At the PW91 level, a 2H-silver(0001) slab (9.6 Å thick film) shows an E_vac − EF of 4.44 eV. As measured, Ag (Fm-3m) has a work function of 4.64 eV.

At the DFT-PBEsol level, an AlGaInAs3(11-20) slab (P3m1) (6.2 Å thick film) shows a CBM depth below vacuum of 4.83 eV.

At the SCAN level, a bismuth substitutional on selenium (Bi_Se) (site 2 of 2) in Al4TeSe2S (P3m1) (on 1 of 8 sublattice sites) (remark: doubtful: it includes the strain energy of another functional's geometry) shows an energy of substitution of 3.19 eV.

According to DFT-PBE, a neutral vacant oxygen site (Va_O) (site 3 of 4) in Ta2LiKO6 (Pmm2) (30-atom supercell, elemental reference states) (remark: doubtful: it includes the strain energy of another functional's geometry) has a formation enthalpy of 6.24 eV.